First-principles data

When In2Ba2O5 (C2/m) is calculated with WC (remark: doubtful), the directional harmonic mean hole mass ⟨1/m_h*⟩⁻¹ is 1.371 m₀.